PBE+D3(BJ) gives a two-dimensional structure of WMoS<sub>4</sub> [C2/m, No. 12] (1-layer) an E<sub>vac</sub> − E<sub>CBM</sub> of 3.98 eV.
rev-vdW-DF2 predicts that the (010) surface plane of SnSiO<sub>4</sub> [Cmmm, No. 65] (16.1 Å thick film) has an E<sub>vac</sub> − E<sub>CBM</sub> of 5.76 eV.
r²SCAN predicts that the (111) surface of vacancy-ordered double perovskite Rb2SnCl6 [Fm-3m] (5.8 Å film) has an E<sub>vac</sub> − E<sub>CBM</sub> of 3.78 eV.
revPBE+D3(BJ) gives a sheet of BiSb3S3Te3 (remark: doubtful) an E<sub>vac</sub> − E<sub>CBM</sub> of 3.98 eV.
HSE06@PBE gives a sheet of SnGeSe2 [Pmc21] (1 layer) (remark: doubtful) an E<sub>vac</sub> − E<sub>CBM</sub> of 3.50 eV.
In the lab, ZnO (P63mc) shows an electron affinity of 4.2 eV (approximate value). PBEsol+D3 gives the (001) surface plane of rock-salt ZnO [Fm-3m, No. 225] (6.5 Å thick film) an E<sub>vac</sub> − E<sub>CBM</sub> of 3.75 eV.
r²SCAN predicts that the (010) surface plane of SnBa<sub>2</sub> [Pnma, No. 62] (11.1 Å thick film) has an E<sub>vac</sub> − E<sub>CBM</sub> of 2.07 eV.
Measurements on ZnTe (cubic, F-43m) find an electron affinity of 3.53 eV (298 K). PBE gives the (10-10) surface plane of wurtzite ZnTe [P6<sub>3</sub>mc, No. 186] (7.5 Å thick film) an E<sub>vac</sub> − E<sub>CBM</sub> of 3.53 eV.
PBE0@PBE predicts that Ga-site Cd in a sheet of GaS (sublattice concentration 1/18) (remark: doubtful) has an E<sub>vac</sub> − E<sub>CBM</sub> of 5.42 eV.
HSE06 gives the (001) surface plane of Si-I (hydrogen-terminated film, 6.8 Å thick) an E<sub>vac</sub> − E<sub>CBM</sub> of 3.34 eV.
r²SCAN gives a sheet of AlB3N4 an E<sub>vac</sub> − E<sub>CBM</sub> of 1.17 eV.
PBE predicts that a two-dimensional structure of Sn<sub>2</sub>SO (remark: doubtful) has an E<sub>vac</sub> − E<sub>CBM</sub> of 3.57 eV.
In experiments on SnSe2 (P-3m1), the electron affinity is 5.18 eV (n-type). PBE+D3(BJ) predicts that a two-dimensional structure of 1T-SnSe<sub>2</sub> [P-3m1, No. 164] (2L) has an E<sub>vac</sub> − E<sub>CBM</sub> of 5.29 eV.
LDA gives the (11-20) surface plane of AlGa<sub>4</sub>P<sub>2</sub>As<sub>3</sub> [R3m, No. 160] (3.9 Å thick film) an E<sub>vac</sub> − E<sub>CBM</sub> of 3.97 eV.
Measurements on PbTe (cubic, Fm-3m) find an electron affinity of 4.6 eV (298 K). WC predicts that the (001) surface plane of rock-salt PbTe [Fm-3m, No. 225] (12.9 Å thick film) (remark: doubtful: the k-points may have missed a band edge, or a crossing of bands) has an E<sub>vac</sub> − E<sub>CBM</sub> of 3.55 eV.
PBE predicts that the (001) surface plane of AlH<sub>3</sub> [Pnnm, No. 58] (8.6 Å thick film) has an E<sub>vac</sub> − E<sub>CBM</sub> of 3.50 eV.
HSE06 predicts that the (100) surface plane of RuSeTe [Pmn2<sub>1</sub>, No. 31] (9.8 Å thick film) (remark: doubtful: the step to a band edge, which was taken from another method's bands, may not hold here) has an E<sub>vac</sub> − E<sub>CBM</sub> of 4.70 eV.
PBEsol gives the (101) surface of InTe [I4/mcm] (8.1 Å film) an E<sub>vac</sub> − E<sub>CBM</sub> of 4.07 eV.
PBEsol gives the (010) surface plane of Ga<sub>3</sub>PAs<sub>2</sub> [Imm2, No. 44] (11.8 Å thick film) an E<sub>vac</sub> − E<sub>CBM</sub> of 4.13 eV.
r2SCAN+D3(BJ) predicts that a two-dimensional structure of In<sub>4</sub>Te<sub>3</sub>S (remark: doubtful) has an E<sub>vac</sub> − E<sub>CBM</sub> of 4.20 eV.
rSCAN predicts that a two-dimensional structure of rhombohedral WS<sub>2</sub> (2L) (remark: doubtful) has an E<sub>vac</sub> − E<sub>CBM</sub> of 3.95 eV.
PBE gives the (100) surface plane of SnGeO<sub>4</sub> [P-42<sub>1</sub>m, No. 113] (4.7 Å thick film) an E<sub>vac</sub> − E<sub>CBM</sub> of 5.87 eV.
PBE gives the (100) surface plane of InScN<sub>2</sub> [C2/m, No. 12] (13.7 Å thick film) an E<sub>vac</sub> − E<sub>CBM</sub> of 2.63 eV.
In the lab, the (110) surface of GaAs (F-43m) shows an electron affinity of 4.07 eV (single crystal, (110) face, photoelectric threshold minus gap). HSE06@PBE predicts that the (110) surface plane of ZB GaAs (6.1 Å thick film) has an E<sub>vac</sub> − E<sub>CBM</sub> of 4.47 eV.
HSE06@PBE predicts that the (100) surface plane of beta-AlGaO<sub>3</sub> (17.9 Å thick film) has an E<sub>vac</sub> − E<sub>CBM</sub> of 3.63 eV.
r²SCAN gives the (11-20) surface plane of Cd<sub>5</sub>S<sub>4</sub>Se [R3m, No. 160] (8.3 Å thick film) an E<sub>vac</sub> − E<sub>CBM</sub> of 4.18 eV.
rev-vdW-DF2 predicts that a two-dimensional structure of AlSe [C2/m, No. 12] (3L) has an E<sub>vac</sub> − E<sub>CBM</sub> of 3.78 eV.
r²SCAN predicts that a two-dimensional structure of MoSSe [P6<sub>3</sub>mc, No. 186] (2L) (remark: doubtful) has an E<sub>vac</sub> − E<sub>CBM</sub> of 5.11 eV.
PBE+D3(BJ) predicts that the (110) surface of zinc-blende AlP [F-43m] (9.7 Å film) has an E<sub>vac</sub> − E<sub>CBM</sub> of 4.58 eV.
revPBE predicts that the (110) surface of α-CsCl [Pm-3m] (14.4 Å film) has an E<sub>vac</sub> − E<sub>CBM</sub> of 0.88 eV.
PBE gives the (11-20) surface plane of Zr<sub>2</sub>HfS<sub>6</sub> [P-3m1, No. 164] (7.0 Å thick film) an E<sub>vac</sub> − E<sub>CBM</sub> of 4.56 eV.
PBE predicts that a two-dimensional structure of BiScSb<sub>2</sub>Se<sub>3</sub>Te<sub>3</sub> (remark: doubtful) has an E<sub>vac</sub> − E<sub>CBM</sub> of 4.71 eV.